DFT results

ZrCrZn11 (#12)
functional: r2SCAN
states at the Fermi level per eV per atom of its element (Zr 4d): 0.94
states at the Fermi level per eV per atom of its element (Cr 3d): 0.48
states at the Fermi level per eV per atom of its element (Zn 3d): 0.007

La4Ni3Au (Pmm2)
functional: r2SCAN
formation energy: -0.40 eV per atom

ScTa5C4 (#12)
functional: r2SCAN
states at the Fermi level: 0.32 per eV per atom

ordered Zr0.5Ti0.5Cu2 (#123)
functional: r2SCAN
quadrupole coupling size (Ti): 15.4 MHz
highest NQR line (Ti): 3.30 MHz